DFT results

When a Ga atom (bonded to 5 O at 1.83 to 2.16 Å) in amorphous form of Ga2O3 (pristine, quenched model 5) is calculated with DFT (r2SCAN) (remark: such values missed their lab check; a learned potential made the glass), the ⁷¹Ga quadrupole coupling constant (C_Q) is -20.8 MHz and the quadrupolar asymmetry parameter η_Q is 0.12. We ran HSE06 on r2SCAN geometries on a Ga atom (bonded to 5 O; 3.73 Å from the defect) at interstitial H (charge +1; as a hydroxyl; nearest metals Ga at 2.5 Å, Ga at 2.5 Å, Ga at 2.8 Å, Zn at 3.1 Å and Zn at 3.3 Å) in amorphous Ga-Zn oxide (Ga:Zn = 5:1) (remark: such values missed their lab check; a learned potential made the glass; the sign means little, as η is near 1) and found that its ⁷¹Ga quadrupole coupling constant (C_Q) is -23.9 MHz.